Within BEEF-vdW, H2Hg2O3 (space group P-3m1) is found to have an enthalpy of formation of -0.43 eV/atom.

Hf3AgGa2 (space group P4/mmm) was studied in HSE, where its enthalpy of formation equals -0.26 eV/atom.